Simulation summary

| Compound | Symmetry | System | Functional | Remark | E_form [eV] | lab value |
|---|---|---|---|---|---|---|
| K5RbS6 | Amm2, no. 38 | neutral interstitial O atom (O_{i}), 36-atom supercell, referenced to the pure elements | SevenNet-0+D3(BJ) (machine-learned potential) | - | -1.52 | - |
| RuAl2 | I4/mmm, no. 139 | neutral Al-on-Ru antisite (Al_{Ru}), Ru-rich limit, 27-atom supercell | PET-OMat-S (machine-learned potential) | - | 3.91 | - |
| ZrNbC2 | R-3m, no. 166 | neutral Nb monovacancy (V_{Nb}), 28-atom supercell, referenced to the pure elements | PBEsol | - | 7.13 | - |
| ReMn5Pt2 | P4/mmm, no. 123 | neutral Pt monovacancy (V_{Pt}) (next to 12 Mn), 32-atom supercell, referenced to the pure elements | PBE | - | 3.58 | - |
| L12 Mg3In | Pm-3m | neutral B interstitial, 32-atom cell, In-rich | PBE | doubtful: it includes the strain energy of another functional's geometry | 1.60 | - |
| TaMoSe4 | P-6m2, no. 187 | neutral interstitial Cu atom (Cu_{i}), 24-atom supercell, referenced to the pure elements | PET-OMAD-S (machine-learned potential) | doubtful: it includes the strain energy of another functional's geometry | 0.51 | - |
| Li | Im-3m, no. 229 | neutral Li vacancy (V_{Li}), 54-atom supercell, referenced to the pure elements | PET-OMat-S (machine-learned potential) | - | 0.48 | Li (Im-3m): vacancy formation energy = 0.48 eV (high end of differing experimental values) |
| HfZr2TiO8 | P-42m, no. 111 | neutral Zr monovacancy (V_{Zr}), 24-atom supercell, referenced to the pure elements | SevenNet-l3i5 (machine-learned potential) | - | 15.65 | - |
| Ga4Se3S | P3m1 | neutral Se vacancy (site 3 of 3), 32-atom cell, from the pure elements | r2SCAN+D4 | doubtful: it includes the strain energy of another functional's geometry | 3.26 | - |
| KBa4Sb3O | I4/mcm | neutral Ba interstitial, 36-atom cell, from the pure elements | r²SCAN | - | 1.48 | - |
| Cd6SSe5 | P3m1, no. 156 | neutral S-on-Se antisite (S_{Se}) (site 4 of 5), 36-atom supercell, referenced to the pure elements | PW91 | doubtful: it includes the strain energy of another functional's geometry | -0.03 | - |
| ordered GaTe0.5Se0.5 | Cm, no. 8 | neutral Te monovacancy (V_{Te}) (site 1 of 3), 36-atom supercell, referenced to the pure elements | SevenNet-0 (machine-learned potential) | doubtful: it includes the strain energy of another functional's geometry | 1.38 | - |
| GeCrTe3 | - | neutral Te monovacancy (V_{Te}) in a sheet, 30-atom supercell, referenced to the pure elements | r²SCAN | - | 1.70 | - |
| ordered GaAs0.5P0.5 | P-4m2, no. 115 | neutral Ga-on-P antisite (Ga_{P}), 32-atom supercell, referenced to the pure elements | RPBE | doubtful: it includes the strain energy of another functional's geometry | 2.16 | - |
| ordered Sn0.5Si0.5O2 | Cmmm, no. 65 | neutral Si monovacancy (V_{Si}), 24-atom supercell, referenced to the pure elements | MACE-MPA-0 (machine-learned potential) | - | 12.88 | - |
| Si2CGe | R3m | neutral Si-on-Ge antisite (site 1 of 2), 32-atom cell, from the pure elements | PBEsol | doubtful: it includes the strain energy of another functional's geometry | -0.42 | - |